Calculated properties

Task: estimate the r2SCAN result for HfZr₂C₂ in C2/c.
Answer: ρ 8.26 g/cm³, energy above the convex hull of competing phases 54 meV/atom, cohesive energy (E_coh) 7.44 eV/atom and D(E_F) 0.45 per eV per atom

Task: estimate the r2SCAN result for Ba₃Ti₃O₈ in P4/mmm.
Answer: ρ 5.85 g/cm³ and cohesive energy (E_coh) 6.31 eV/atom

Q: What does r2SCAN give for Zr3PdC in Cmcm?
A: The ρ is 7.35 g/cm³, the energy above the convex hull of competing phases is -5 meV/atom, the cohesive energy (E_coh) is 6.49 eV/atom and the D(E_F) is 0.54 per eV per atom.

Q: What does r2SCAN give for La₂₃TaAl₇₂ in P6̄m2 (spin-paired calculation)?
A: The ρ is 4.17 g/cm³, the cohesive energy (E_coh) is 4.17 eV/atom and the D(E_F) is 0.355 per eV per atom.

Task: estimate the r²SCAN+rVV10 result for Mg6Se5S in C2/m.
Answer: ρ 4.00 g/cm³, energy above the convex hull of competing phases 6 meV/atom and cohesive energy (E_coh) 3.79 eV/atom

Q: What does r2SCAN give for Pd5InAl2 in Cmmm?
A: The ρ is 9.56 g/cm³, the energy above the convex hull of competing phases is 69 meV/atom, the cohesive energy (E_coh) is 4.46 eV/atom and the D(E_F) is 0.33 per eV per atom.

Task: estimate the PBEsol result for Ca8Y in I4/mmm.
Answer: ρ 1.92 g/cm³, energy above the convex hull of competing phases 55 meV/atom and D(E_F) 1.52 per eV per atom

Task: estimate the r²SCAN+U result for Y₄NiMn₃O₁₂ in P1̄.
Answer: ρ 5.77 g/cm³ and energy above the convex hull of competing phases 8 meV/atom

Task: estimate the r2SCAN result for CuMg₂InSe₄ in I4̄2m.
Answer: ρ 4.43 g/cm³, energy above the convex hull of competing phases 20 meV/atom and cohesive energy (E_coh) 3.47 eV/atom

Task: estimate the r²SCAN+rVV10 result for KHg(OCN)₃ in Pnma.
Answer: ρ 3.54 g/cm³, energy above the convex hull of competing phases 198 meV/atom and cohesive energy (E_coh) 4.99 eV/atom

Q: What does r²SCAN+rVV10 give for NaRh₄As₁₂ in Im3̄?
A: The ρ is 7.15 g/cm³, the energy above the convex hull of competing phases is 6 meV/atom, the cohesive energy (E_coh) is 4.10 eV/atom and the D(E_F) is 0.33 per eV per atom.

Task: estimate the r2SCAN result for Ho₆As₅Br in C2/m.
Answer: ρ 8.28 g/cm³, energy above the convex hull of competing phases -9 meV/atom and D(E_F) 0.27 per eV per atom

Q: What does r2SCAN give for ZrCuSn in Pnma?
A: The ρ is 8.12 g/cm³, the energy above the convex hull of competing phases is -28 meV/atom, the cohesive energy (E_coh) is 4.71 eV/atom and the D(E_F) is 0.38 per eV per atom.

Q: What does r²SCANh give for Mg₇Hg₈SnSi₁₆As₃₂ in I4̄?
A: The ρ is 5.18 g/cm³ and the energy above the convex hull of competing phases is 39 meV/atom.

Q: What does r2SCAN give for GdAl₂Si₂ in P3̄m1?
A: The ρ is 4.38 g/cm³, the energy above the convex hull of competing phases is -11 meV/atom, the cohesive energy (E_coh) is 4.52 eV/atom and the D(E_F) is 0.34 per eV per atom.

Task: estimate the r2SCAN result for Cu₈Ag in I4/mmm.
Answer: ρ 9.38 g/cm³, energy above the convex hull of competing phases 45 meV/atom, cohesive energy (E_coh) 3.74 eV/atom and D(E_F) 0.29 per eV per atom

Task: estimate the r²SCAN+U result for NiTiTeO₆ in P4₂nm.
Answer: ρ 5.67 g/cm³ and energy above the convex hull of competing phases -28 meV/atom

Task: estimate the r2SCAN result for LaRh₃Zn₂ in P6/mmm.
Answer: ρ 9.30 g/cm³, energy above the convex hull of competing phases 15 meV/atom, cohesive energy (E_coh) 4.46 eV/atom and D(E_F) 0.50 per eV per atom

Q: What does r2SCAN give for Pt₃Be₂ in P3̄m1?
A: The ρ is 15.76 g/cm³, the energy above the convex hull of competing phases is 27 meV/atom, the cohesive energy (E_coh) is 5.59 eV/atom and the D(E_F) is 0.31 per eV per atom.

Task: estimate the PBE0 result for CuTi₈Sn₇F₄₈ in I4/mmm.
Answer: ρ 3.00 g/cm³ and energy above the convex hull of competing phases 28 meV/atom

Q: What does r²SCAN+rVV10 give for RhTaO4 in I41md?
A: The ρ is 8.63 g/cm³, the energy above the convex hull of competing phases is 12 meV/atom and the cohesive energy (E_coh) is 6.45 eV/atom.

Task: estimate the r2SCAN result for Mg₂ZnSe₂S in Cmc2₁.
Answer: ρ 3.53 g/cm³, energy above the convex hull of competing phases 30 meV/atom and cohesive energy (E_coh) 3.45 eV/atom

Q: What does r²SCAN+U give for Bi₂NiO₆ in P4₂/mnm?
A: The ρ is 8.38 g/cm³ and the energy above the convex hull of competing phases is 13 meV/atom.

Q: What does r²SCAN+rVV10 give for Na₂SO₃ in P3̄?
A: The ρ is 2.74 g/cm³, the energy above the convex hull of competing phases is 64 meV/atom and the cohesive energy (E_coh) is 4.17 eV/atom.
In experiments on Na2SO3 (P-3), the density is 2.63 g/cm³ (printed as specific gravity) and the cohesive energy is 2364 kJ/mol, or 4.0835 eV per atom (enthalpy of atomisation at 298 K).

Q: What does HSE06 give for ordered Mg₀.₈₇₅Cd₀.₁₂₅VO₂ in P1̄?
A: The ρ is 4.99 g/cm³ and the energy above the convex hull of competing phases is 94 meV/atom.

Q: What does r²SCANh give for Mg₃Zn₁₂SnSe₁₆ in Cm (spin-paired calculation)?
A: The ρ is 4.85 g/cm³.

Q: What does r²SCAN+U give for Fe₃(PO₄)₂(OH)₃ in Pbcn?
A: The ρ is 3.62 g/cm³ and the energy above the convex hull of competing phases is 28 meV/atom.
In the lab, Fe3(PO4)2(OH)3 (Pbcn) shows a density of 3.35 g/cm³ (kryzhanovskite, calculated from X-ray cell).

Q: What does r2SCAN give for Zn₄InGaO₇ in P6₃/mmc?
A: The ρ is 6.06 g/cm³, the energy above the convex hull of competing phases is 13 meV/atom and the cohesive energy (E_coh) is 4.15 eV/atom.

Q: What does r2SCAN give for Y₄AlSe₃ in I4/mmm?
A: The ρ is 5.17 g/cm³, the energy above the convex hull of competing phases is 10 meV/atom and the D(E_F) is 0.25 per eV per atom.

Q: What does r²SCAN+rVV10 give for CrZn₁₆Sn₁₅Sb₁₆As₁₆ in P1?
A: The ρ is 5.66 g/cm³, the energy above the convex hull of competing phases is 34 meV/atom, the cohesive energy (E_coh) is 2.89 eV/atom and the D(E_F) is 0.00 per eV per atom.

Q: What does r²SCAN+U give for Sr₇PbW₁₆O₄₈ in C2/m?
A: The ρ is 7.25 g/cm³ and the energy above the convex hull of competing phases is 78 meV/atom.

Task: estimate the r²SCAN+rVV10 result for RuAsS in P2₁.
Answer: ρ 7.02 g/cm³, energy above the convex hull of competing phases 142 meV/atom and cohesive energy (E_coh) 4.76 eV/atom
Experiment gives RuAsS (ruarsite, P21/c) a density of 7.08 g/cm³.